First-principles data

| Formula | Case | Method | Remark | Result |
|---|---|---|---|---|
| O vacancy close to the o-Hf₀.₅Zr₀.₅O₂(100)/a-SiO₂ heterointerface | 1.8 Å into the amorphous SiO2 from interface 1, total charge 0, reaction: Si-Si + a free H atom → Si• + H-Si, or a bridge of H | LC-ωPBE | one path at one site in one model; an end point may not be fully relaxed; may include a change elsewhere in the stack; not checked against measurements | energy of the initial state relative to the neutral site alone and a free H atom 0.09 eV; energy of the transition state relative to the neutral site alone and a free H atom 0.15 eV |
| an O vacancy near the interface of monoclinic HfO2(001) on amorphous SiO2 | 2.2 Å into the amorphous SiO2 from interface 1, total charge 0, reaction: among the atoms of Si-Si + a free H atom, a step that breaks Si-Si and Si-O and forms Si-H | DFT-HSE06 | one path at one site in one model; not checked against measurements | energy of the initial state relative to the neutral site alone and a free H atom 0.02 eV; energy of the final state relative to the neutral site alone and a free H atom -1.17 eV |
| oxygen vacancy (V_O) close to the interface between amorphous SiO₂ and amorphous InGaZnO₄ | 5.9 Å into the amorphous SiO2 from interface 2, total charge 0, reaction: Si-Si + a free H atom → Si• + H-Si, or a bridge of H | r2SCAN+rVV10 | one path at one site in one model; the start is hardly a minimum; not checked against measurements | energy of the initial state relative to the neutral site alone and a free H atom -0.16 eV |
| vacant O site near the junction of Si₄O₅N₂ with the (001) surface of Si | 4.7 Å into the amorphous Si4O5N2 from interface 1, total charge 0, reaction: among the atoms of Si-Si + a free H atom, a step that forms Si-H | LC-ωPBE | one path at one site in one model; the start was held apart, and is no minimum; not checked against measurements | energy of the initial state relative to the neutral site alone and a free H atom 0.06 eV |